Calculated properties

## free-standing 2H-MoS2 monolayer with Ge at the S site
r2SCAN+rVV10 results
remark: not checked against measurements
formation energy when neutral (from diamond-structure Ge and α-S): 3.45 eV

## Cu(P(CH3)3) adsorbed on Cu(111)
rev-vdW-DF2 results
sum of net atomic Bader charges over the adsorbate: 0.31 e
adsorbate-induced work function change, one adsorbate per 0.9 nm²: -1.71 eV
wavenumber of the stiffest harmonic adsorbate mode: 3040 cm^-1

## ceria (ceric oxide), arsenic on the cerium site (AsCe)
DD-RSH-CAM results
remark: this method missed its lab check on levels
ZPL (h⁺ capture at q = 0): 3.41 eV
relaxation energy for hole capture in charge state 0: 1.04 eV
average vibrational quantum for hole capture by a center of charge 0: 65 meV
lower bound to the Huang-Rhys S factor for hole capture at a centre in charge state 0: 16.0
classical nonradiative hole-trapping barrier (defect charge 0 before capture): 1.34 eV
PL band maximum ħω_max for radiative capture of a VBM hole in charge state 0: 2.36 eV

## w-Al0.67Sc0.33N(0001) capacitor with RuO2-terminated SrRuO3(001) electrodes under short-circuit boundary conditions, 8 cation planes thick, ordered alloy with zigzag chains of the rarer cation, cubic perovskite SrRuO3 strained to fit the film, single domain
r2SCAN+rVV10 results
remark: this method missed its lab check; the electrode is strained by up to 6.2%; an electrode reconstructed; an interface reacted; a band edge is near the Fermi level in r2SCAN+rVV10, so carriers may spill into the film; includes any change in the interface's bonding
electron barrier change ΔΦ_n upon polarization switching (away from the electrode minus toward it): 1.34 eV
n-type SBH difference between polarization states (away from minus toward the electrode, scaled to large film thickness): 1.56 eV
λ_eff: 0.065 angstrom